DFT results

Calculations on CsRbNa₂SeTe in #99 with DD-r2SCANH yield a calculated energy gap of 3.85 eV.
Calculations on GaNH₂ in #156 with r2SCAN+D3(BJ) yield a calculated energy gap of 3.94 eV.